Computed values

| formula | symmetry | system | method | result |
|---|---|---|---|---|
| ordered Cd2P3I0.5Cl0.5 | C2 | - | GGA-PBEsol | hole effective mass m_h* harmonically averaged over directions 0.507 m_0; Voigt–Reuss–Hill shear modulus 25.70 GPa; Young's modulus (Voigt–Reuss–Hill average) 65.78 GPa; max. Γ phonon freq. (computed cell) 462.5 1/cm; E_mix (ref. Cd2P3I and Cd2P3Cl, both C2/c) 3.444 meV/atom; polycrystalline Poisson's ratio ν (Hill average) 0.280 |
| S2Se2TaW | P3m1 | P(S) defect (next to 3 W), x_P = 12.5% | r²SCAN+D3(BJ) | cell length a 3.327 Å; lattice parameter c 12.53 Å; ⟨d_NN⟩ (dopant site, 3-fold coordination) 2.409 Å; change in average atomic volume 0.165 % |
| HfMoN2(11-20) surface | P-6m2 | film 7.4 angstroms in thickness | GGA-PBEsol | mean nearest-neighbor separation 2.092 Å; extent of the slab's atomic coordinates along the surface normal 6.037 Å; shortest interatomic distance 2.018 Å |
| CuH2Li(110) surface | I-42d | film 9.0 angstroms in thickness | GGA-PBE | extent of the slab's atomic coordinates along the surface normal 8.018 Å; shortest interatomic distance 1.599 Å |
| N3Sc2Y | - | film with its surfaces parallel to the (110) planes, parent-cubic {100} orientation, thickness of about 9 Å, with replacement of the outermost yttrium by indium | GGA-PBE | ionization potential (IP) 4.2 eV |
| TiNbCN | I-4m2 | - | LDA (VWN) | near-Fermi-level density of states (DOS, window half-width ≈ 0.4 eV) 0.343 states/eV per atom |
| Mo2RuW3 | Amm2 | - | MACE-MPA-0 (machine-learned potential) | formation enthalpy 0.1 eV per atom |
| GeMoSi(100) surface | Pmn21 | film 6.8 angstroms in thickness | r²SCAN | theoretical E_g 0.0 eV |